Simulation summary

orthorhombic BeRb2F4 in Pnma, No. 62 was studied in r²SCAN, where its electron Frohlich coupling equals 5.21, its electron polaron binding equals 182 meV, its electron polaron mass equals 2.2 m_e and its mean longitudinal polar phonon equals 32 meV.